Calculated properties

r2SCAN+U+rVV10 predicts that CsCo$_{2}$MnBr$_{8}$ (R-3, no. 148) has a site moments (Co) of 2.61 μB and a site moments (Mn) of -4.34 μB.

r2SCAN+rVV10 gives K$_{2}$CuTe$_{2}$ (C2/m, no. 12) a reflectance (450 nm) of 13 %, a reflectance (550 nm) of 6 %, a reflectance (633 nm) of 25 % and a reflectance (650 nm) of 29 %.

r²SCAN predicts that Cu2In2TeS3 (C2) has a field gradient Vzz (Cu) of 2.41 ×10²¹ V/m², a field gradient's asymmetry (Cu) of 0.13, a quadrupole coupling size (Cu) of 12.8 MHz, a highest NQR line (Cu) of 6.43 MHz, a field gradient Vzz (In) of -1.44 ×10²¹ V/m² and a field gradient's asymmetry (In) of 0.94.

r²SCAN predicts that BeSnAsP (I2$_{1}$2$_{1}$2$_{1}$, no. 24) has a mean Bader basin volume (Be) of 2.5 Å³, a mean Bader basin volume (Sn) of 22.5 Å³, a mean Bader basin volume (As) of 30.0 Å³ and a mean Bader basin volume (P) of 29.0 Å³.

r²SCAN predicts that Sr3Pt3Al2 (Pnma) has a resistivity times mean free path along worst axis of 65.6 ×10⁻¹⁶ Ω m².

r2SCAN+U predicts that CuV6O15 (P-1) has a mean Bader charge (Cu) of 1.16 e, a mean Bader charge (V) of 2.29 e and a mean Bader charge (O) of -0.99 e.

r2SCAN+rVV10 shifted to the HSE06 gap predicts that Sn$_{3}$S$_{2}$Br$_{2}$ (C2/m, no. 12) has a refractive index at 589 nm (at 31° from a) of 3.31, a refractive index at 589 nm (along b) of 3.48 and a refractive index at 589 nm (at 47° from c) of 3.84.

r2SCAN+U gives Cr$_{3}$Ti$_{3}$Nb$_{2}$O$_{16}$ (P1, no. 1) an electron effective mass of 5.70 m_e.